InGaZnO$_{4}$ with an amorphous structure, Ga atom (bonded to 4 O at 1.81 to 1.91 Å), sample 8, generated by quenching, no defect introduced
functional: r2SCAN meta-GGA
remark: such values missed their lab check; a learned potential made the glass
nuclear quadrupole coupling constant C_Q of ⁷¹Ga: -19.3 MHz
electric-field-gradient (EFG) asymmetry η: 0.77